According to TM, the (001) surface of Hf4TiN4 (space group I4/m) (9.0 Å film) (remark: doubtful: it includes the strain energy of another functional's geometry) has a surface energy of 1.89 J/m2.
At the MGGAC level, the (001) surface plane of Pb2CdS3 (space group Immm, orthorhombic) (18.2 Å film) shows an electron affinity of 3.69 eV.
At the HSEsol level, a 2D sheet of Zr2TiS3Se3 (space group Cm, monoclinic) (1 layer) shows an ionization energy of 6.20 eV.
At the DFT-PBEsol level, Ti at the Ta position in TaAl2 (space group Pnma, orthorhombic) (1 in 8) shows a density of states within about 0.4 eV of the Fermi level of 0.405 states/eV per atom.
At the DFT-r2SCAN level, Bi substituting for Sb in SrPdSb (space group P63/mmc) (1 in 8) shows a lattice constant a of 4.553 Å, a lattice constant c of 9.208 Å, a mean distance from the doped site to its 3 nearest neighbours of 2.701 Å and a change in volume per atom of 0.692 %.
At the LAK level, YLuNb2O8 (space group P2, monoclinic) shows a calculated widest gap near the Fermi level of 3.953 eV and a calculated gap between filled and empty levels of 3.953 eV.
According to PBE0, LiNbO3-type ZnSnO3 has a calculated widest gap near the Fermi level of 3.922 eV and a calculated gap between filled and empty levels of 3.922 eV. In the lab, it shows a band gap of 3.4 eV.
According to r2SCAN+rVV10, Pt substituting for W in 2H-WTe2 (space group P63/mmc) (1 in 8) has a lattice constant a of 3.543 Å, a lattice constant c of 14.34 Å, a mean distance from the doped site to its 6 nearest neighbours of 2.810 Å and a change in volume per atom of 1.237 %.
At the DFT-PBEsol level, Mn at the vanadium position in Zr2V3Ir (space group R-3m, rhombohedral) (1 in 12) shows a substitution energy of -0.10 eV.
According to rev-vdW-DF2, a (001) thin film of Ba3Ag2Sn2 (about 8 Å thick (on the ordered crystal's own axes), with In for the outermost Sn) has a density of states within about 0.2 eV of the Fermi level of 1.160 states/eV per atom.
According to DFT-r2SCAN, MgHf4InN2 (space group P-6m2) has a lattice constant a of 3.234 Å and a lattice constant c of 15.00 Å.
At the DFT-PBEsol level, CsCaInBr6 (space group P312, trigonal) shows an energy of formation of -1.62 eV/atom.
According to DFT (LDA), Pd2TeSe6 (space group P-31m, trigonal) (remark: doubtful: it includes the strain energy of another functional's geometry) has an energy of formation of -0.22 eV/atom.
At the DFT (LDA) level, a 2D sheet of TiMoS4 (space group Cm, monoclinic) (2 layers) (remark: doubtful: the gap is so narrow that the bands may be crossed or inverted) shows a calculated smallest direct gap of 0.121 eV.
At the HSE06+D3 level, a 2D sheet of HfPt2S6 (space group R-3, rhombohedral) (1 layer) shows a mean distance to the nearest neighbour of 2.404 Å, a height between the outermost atoms of 2.759 Å and a lattice constant a of 6.020 Å.
According to r2SCAN+SOC, Hf substituting for Au in Au (space group Fm-3m) (1 in 27) (remark: doubtful) has a substitution energy of -1.57 eV.